| formula | system | functional | remark | greatest depth of the F (below the host's highest atom, negative above it) [Å] | closest approach of the projectile to any Cu atom [Å] | greatest recoil energy of any of the slab's Cu atoms [eV] |
|---|---|---|---|---|---|---|
| pristine copper (111) surface | one impact of a neutral 25 eV F atom, incident along the normal, on a line that passes 0.71 Å from Cu at the top and 1.90 Å from Cu at the top, slab at 0 K | r2SCAN molecular dynamics | one trajectory, not a mean | -0.52 | 1.17 | 10.11 |